{"formula": "diamond cubic Si", "sg": "Fd-3m", "case": "Au on Si's site next to N on Si's site, charge +1, spin 1/2, about C1 symmetry, nucleus: Au with 3 Si at 2.42 to 2.44 Å, part of the defect, 2.42 Å from the atom with the most spin", "xc": "HSE06", "remark": "transition-metal guests' couplings missed their lab check; the orbital term is left out, and may be large", "¹⁹⁷Au isotropic hyperfine coupling constant [MHz]": -51.1, "dipolar part T of the ¹⁹⁷Au hyperfine coupling (A∥ = a_iso + 2T) [MHz]": 19.8}